{"compound": "hexagonal Cu1 Ru1", "space_group": "#187", "method": "SevenNet-0 (machine-learned potential)", "heat of formation [eV/atom]": 0.28}
{"compound": "trigonal Pb1 Se1 Te1 Zn1", "space_group": "#156", "method": "PW91", "remark": "doubtful: it includes the strain energy of another functional's geometry", "heat of formation [eV/atom]": -0.39}
{"compound": "monoclinic Ge1 O4 Ti1", "space_group": "#14", "method": "PBE", "heat of formation [eV/atom]": -2.29}
{"compound": "monoclinic N6 Sc5 Y1", "space_group": "#12", "method": "r2SCAN", "heat of formation [eV/atom]": -2.12}
{"compound": "orthorhombic Cr1 H1 Se2", "space_group": "#63", "method": "PET-OMat-S (machine-learned potential)", "heat of formation [eV/atom]": -0.29}
{"compound": "ReWSe2Te2", "space_group": "P-6m2", "method": "SCAN", "remark": "doubtful: it includes the strain energy of another functional's geometry", "heat of formation [eV/atom]": -0.02}
{"compound": "NbPBr", "space_group": "P-6m2", "method": "LDA", "heat of formation [eV/atom]": -0.60}
{"compound": "HgZnTe2", "space_group": "R-3m", "method": "PET-OMAD-S (machine-learned potential)", "heat of formation [eV/atom]": -0.11}